| crystal | symmetry | theory | remark | net spin moment [μB/atom] |
|---|---|---|---|---|
| NaH2P3O6F6 | C2/c | PBE0 | - | 0.00 |
| ZnMo6S8 | P-1 | r²SCAN | - | 0.00 |
| Hg2Pd2Se3S | P1 | optB86b-vdW | - | 0.00 |
| NaGeVSiO6 | C2 | r²SCAN+U | - | 0.00 |
| KTaI6 | F-43m | r²SCAN | - | 0.00 |
| WBPS2 | P-3m1 | r²SCAN+rVV10 | - | 0.00 |
| Pd3Sb | Cmcm | r²SCAN | - | 0.00 |
| CsRbMg2F6 | Fm-3m | r²SCAN0 | - | 0.00 |
| RbBe2CN3 | Amm2 | r²SCAN+rVV10 | - | 0.00 |
| Rb3KNa2P2 | P-3m1 | r²SCAN+rVV10 | - | 0.00 |
| KTl2FeF6 | C2/m | r²SCAN+U | the magnetic order is undecided | 0.00 |
| Ni6PdPt | P-6m2 | GGA-PBE | - | 0.61 |
| EuZnPBr | R-3m | r²SCAN+rVV10 | the magnetic order is undecided | 1.75 |
| RbInSe2 | I4/mcm | r²SCAN+rVV10 | - | 0.00 |
| Mn3Al4Si3N10 | C2 | r²SCAN | - | 0.00 |
| cubic elpasolite Cs2KYF6 | - | HSE | - | 0.00 |
| Sc2SeS2 | Immm | r²SCAN+rVV10 | - | 0.00 |
| SrCaCu4S4 | P21/m | r²SCAN+rVV10 | - | 0.00 |
| VO | P63/mmc | r²SCAN | - | 0.00 |
| BaCeTi2O6 | P4/mmm | GGA-PBE | - | 0.11 |
| spinel CdCr2O4 | Fd-3m | r²SCAN+rVV10 | - | 0.00 |
| CrMoI6 | R3 | r²SCAN+rVV10 | - | 0.75 |
| La4Cu6O4Se5 | I4/mmm | r²SCAN | - | 0.00 |
| K2Cr3SbO8 | P-1 | r²SCAN+U | - | 0.00 |